In experiments on TeO2 (Pbca), the formation enthalpy is -77.1 kcal/mol, or -1.11 eV/atom (tellurite).
Task: estimate the HSE06 hybrid DFT result for β-TeO2 (space group Pbca).
Answer: heat of formation -0.94 eV per atom

Q: What does HSE06 hybrid DFT give for Sr2CaWO6 (space group P21/c)?
A: The heat of formation is -2.84 eV per atom.

Task: estimate the r2SCAN+rVV10 result for Ba$_4$In$_2$Te$_2$S$_5$ (space group P4/mbm, No. 127).
Answer: heat of formation -1.80 eV per atom

Task: estimate the r2SCAN+rVV10 result for Y3Ge5Br (space group Pmmn).
Answer: heat of formation -0.91 eV per atom

Q: What does r2SCAN meta-GGA give for HfNb$_5$C$_6$ (space group C2/m, No. 12)?
A: The heat of formation is -0.72 eV per atom.

Task: estimate the r2SCAN meta-GGA result for Ti$_3$N$_4$ (space group P-3m1, No. 164).
Answer: heat of formation -1.50 eV per atom

Q: What does r2SCAN meta-GGA give for MgNiIr$_5$CdB$_2$ (space group Cmmm, No. 65)?
A: The heat of formation is -0.27 eV per atom.

Task: estimate the r2SCAN meta-GGA result for B$_3$As$_2$P (space group Imm2, No. 44).
Answer: heat of formation -0.22 eV per atom